Calculated properties

- VMnMg2O4 (space group Pmma), element: V: PBEsol+U+V mean U by linear response 5.95 eV, mean V to the ligands by linear response 0.77 eV, d share of the valence-band top by PBEsol+U+V 55 %
- CuRh2O4 (space group I41/amd), element: Rh: PBEsol+U+V mean U by linear response 6.24 eV, mean V to the ligands by linear response 1.02 eV, d share of the valence-band top by PBEsol+U+V 39 %
- V4Mn3LaO12 (space group Im-3), element: Mn: PBEsol+U+V mean U by linear response 7.55 eV, mean V to the ligands by linear response 1.05 eV, d share of the valence-band top by PBEsol+U+V 39 %
- Fe11O16 (space group Cc), element: Fe: PBEsol+U+V mean U by linear response 6.30 eV, mean V to the ligands by linear response 1.11 eV, d share of the valence-band top by PBEsol+U+V 19 %
- Fe9(OH)27·5H2O (space group P1), element: Fe: PBEsol+U+V mean U by linear response 5.97 eV, mean V to the ligands by linear response 0.90 eV, d share of the valence-band top by PBEsol+U+V 17 %
- Mn3CuLiTe4 (space group Pna21), element: Mn: PBEsol+U+V mean U by linear response 5.27 eV, mean V to the ligands by linear response 0.14 eV, d share of the valence-band top by PBEsol+U+V 18 %